{"compound": "monoclinic HfO2", "space_group": "P21/c", "system": "S on O's site next to Ta on Hf's site, charge 0, spin 1/2, on the O site with 3 Hf at a mean 2.08 Å, about C1 symmetry, nucleus: S with 1 Ta at 2.32 Å, 2 Hf at 2.38 to 2.53 Å and 1 O at 2.66 Å, part of the defect, 2.32 Å from the atom with the most spin", "method": "HSE", "remark": "the sign means little, as η is near 1", "e²Qq/h of ³³S [MHz]": -6.68, "quadrupolar asymmetry parameter ηQ": 0.99}